Simulation summary

formula & space group & functional & remark & highest optical phonon frequency at Γ [cm-1] \\
\hline
ordered InAs$_{0.6}$Sb$_{0.4}$ & #160 & MACE-MPA-0+D3(BJ) (machine-learned potential) & without LO-TO splitting & 213 \\
NiCuIn$_4$ & #97 & PET-OMat-S (machine-learned potential) & without LO-TO splitting & 177 \\